DFT results

[LAK on r2SCAN geometries] amorphous InGaZnO4 (cooled at 270 K/ps), O atom (bonded to 3 In and 1 Zn at 1.98 to 2.41 Å), defect-free, quenched sample 6 (remark: such values missed their lab check; a learned potential made the glass): quadrupole coupling C_Q of ¹⁷O = -2.24 MHz